{"compound": "MeSH adsorbed on amorphous SiO2 with 4.1 OH per nm²", "system": "adsorbed as the whole molecule, 0.69 per square nanometre", "method": "RPBE-D3//r2SCAN+rVV10", "remark": "the same calculation in r2SCAN+rVV10 missed its lab check; one small patch, and a learned potential made the glass; the surface is metastable, as it has a lower form", "adsorption energy E_ads (negative = exothermic) [eV]": -0.66}